Computed values

amorphous indium gallium zinc oxide with an atomic ratio of In:Ga:Zn = 4:1:1, O atom (of those within 4 Å) whose 1s level changes most at an O vacancy holding one H (charge -1; with two electrons trapped on metals); HSE06 ΔSCF on r²SCAN geometries (remark: not checked against measurements; a learned potential made the glass; without the cell's charged background, about 0.2 eV higher per unit of positive charge; most sites may ionize in a larger cell; some sites aren't minima in HSE06; some sites include a lasting rearrangement of the glass; most sites are probably less stable than at charge +1); mean O 1s core-level binding-energy shift over 23 sites (relative to the O mean in the defect-free film): -0.37 eV; shift in O 1s core-electron binding energy (ΔCEBE) from the O average of the film without defects, minimum of 23 sites: -1.02 eV; XPS binding-energy shift of O 1s from the oxygen average in the defect-free film (highest value among 23 sites): 1.06 eV; chemical shift of the O 1s binding energy with respect to its average in the defect-free film, averaged over the 3 O atoms bound to 2 In and 1 Zn: -0.87 eV; mean O 1s core-level binding-energy shift over the 6 sites bonded to 3 In (relative to the O mean in the defect-free film): -0.76 eV; chemical shift of the O 1s binding energy with respect to its average in the defect-free film, averaged over the 5 O atoms bound to 3 In and 1 Ga: -0.03 eV
α-cristobalite SiO2(101) with 4.9 single silanols per nm², band of the O-H stretch of hydrogen-bonded OH bonded to Hf and Si (one mode per cell) at the reacting site after the step O-Hf(C5H5)(OH)2* + H2O → O-Hf(OH)3* + CpH (earlier: HfCp(NMe2)3 binds at O-H and loses NMe2 as HNMe2, then H2O replaces the grafted group's NMe2 with OH, releasing HNMe2 (twice)), 1.6 nm² cell; rev-vdW-DF2 (remark: the product may have lower forms); mean bond length ⟨r⟩ of the stretching bonds: 0.994 Å
H-terminated 4H-SiC(0001) with one H per surface Si, reaction Si-H* + InMe3 → Si-InMe2* + CH4 (ligand exchange on a hydrogen-ended surface), lateral cell size 0.98 nm²; transition-state theory on r²SCAN+rVV10 (remark: not checked against measurements; on the hexagonally stacked one of this polytype's two terraces); base-10 logarithm of the forward reaction rate constant (s⁻¹) from the adsorbed complex at 300 °C: -2.2; base-10 logarithm of the forward reaction rate constant (s⁻¹) from the adsorbed complex at 400 °C: 0.0
the gas-phase dissociative electron attachment e⁻ + P(NEtMe)2(OH) → P(NEtMe)2 + OH⁻; PBE0-D3(BJ)//ωB97X-D3(BJ) (remark: not checked against measurements); thermochemical threshold at 0 K: 2.42 eV
silicon (100) surface (2×1) whose dimers each carry one hydrogen atom and one OH group, with all the groups on the same side of the row, N atom (in C12H31MoN4; bonded to C and Mo; one of 2 alike) of reacted Mo(NtBu)2(NMe2)2 (turned into C12H31MoN4 (with H from the slab, on O)), adsorption density 0.42 nm⁻²; r²SCAN ΔSCF on r²SCAN+rVV10 geometries (remark: not checked against measurements; the surface is metastable, as it has a lower form; other products may be lower); initial-state part of the N 1s shift (relative to N bonded to C and Mo in gaseous Mo(NtBu)2(NMe2)2): 0.65 eV
cubic diamond (C), point defect In_C, charge +1, spin 1, about C3v symmetry, nucleus: C with 4 C at 1.52 to 1.54 Å, 3.67 Å from the atom with the most spin, mean of 6 alike; r²SCAN on HSE06 geometries (remark: in a test radical the isotropic part was over 25% off the all-electron value); ¹³C Fermi contact term a: 3.06 MHz; ¹³C anisotropic hyperfine parameter b (A∥ = a + 2b): 1.06 MHz
MgO(100) with each replaced O exchanged for 2 F, 5.7 per nm², starting from the bare surface, recoil ejection of F from the surface, PKA: outermost F with 3 F–Mg bonds to the surface, E_PKA = 10.26 eV, direction: outward normal, cell: 1.41 nm², temperature: 0 K, one trajectory; r²SCAN molecular dynamics (remark: the fragment may still share charge with the slab where its flight was stopped); F kinetic energy perpendicular to the surface at 5.31 fs: 9.93 eV; F kinetic energy perpendicular to the surface at 10.78 fs: 8.98 eV; F kinetic energy perpendicular to the surface at 15.6 fs: 7.89 eV; F kinetic energy perpendicular to the surface at 21.82 fs: 6.52 eV; F kinetic energy perpendicular to the surface at 28.63 fs: 5.28 eV; F kinetic energy perpendicular to the surface at 34.81 fs: 4.41 eV
ordered Hf0.5Zr0.5O2 (space group P2_1), point defect Zn_Hf, ordered phase of the alloy; HSE06; most positive stable charge state: 2 e; lowest stable charge state: -2 e